First-principles data

| Crystal | System | Functional | Transition-state interatomic distance of the Si–Sn bond made in the reaction [angstrom] | Transition-state interatomic distance of the H–Ge bond made in the reaction [angstrom] | Transition-state interatomic distance of the Si–H bond broken in the reaction [angstrom] | Lower bound on the imaginary frequency of the transition state [cm-1] |
|---|---|---|---|---|---|---|
| unpassivated, adsorbate-free Ge(001) surface, 2×1 | reaction SiH4(g) → SiH3* + H* (dissociative adsorption; SiH3 goes to the Sn atom and H to the Ge atom) at neighbouring atoms of two dimers in one row (bare Ge and bare Sn), 2.56 nm² surface cell | r²SCAN+rVV10 | 2.98 | 1.77 | 1.74 | 347 |